Calculated properties

[LDA] Ruddlesden–Popper (RP) compound Ca₄Zr₃O₁₀, relaxed to zero stress (remark: not checked against measurements; the Ruddlesden-Popper cell can't hold tilts that may lower it): energy relative to 3 perovskite CaZrO3 + 1 rock-salt CaO = 324.8 meV per formula unit